r²SCAN gives the (110) face of manganese scandium oxide Mn2ScO4 (space group Imma) an adsorption energy of intact NH3 (r²SCAN) of -0.89 eV.

r²SCAN predicts that the (0001) face of lanthanum oxide La2O (space group R-3m) has an adsorption energy of intact NH3 (r²SCAN) of -0.74 eV.

r²SCAN gives the (100) face of thulium vanadium germanide Tm2V3Ge4 (space group P2_1/c) an adsorption energy of intact NH3 (r²SCAN) of -1.22 eV.

r²SCAN predicts that the (010) face of Dy2SbSe (space group Pmmn) has an adsorption energy of intact NH3 (r²SCAN) of -1.04 eV.

r²SCAN gives the (001) face of vanadium aluminum germanide V2Al5Ge5 (space group Cmcm) an adsorption energy of intact NH3 (r²SCAN) of -0.98 eV.

r²SCAN predicts that the (100) face of cubic perovskite strontium ferrate(IV) (space group Pm-3m) has an adsorption energy of intact NH3 (r²SCAN) of -0.93 eV.

r²SCAN predicts that the (100) surface of CaCo2Ga3 (space group Cmcm) has an adsorption energy of intact NH3 (r²SCAN) of -0.84 eV.

r²SCAN gives the (010) surface of B33 HfNi (space group Cmcm) an adsorption energy of intact NH3 (r²SCAN) of -1.10 eV.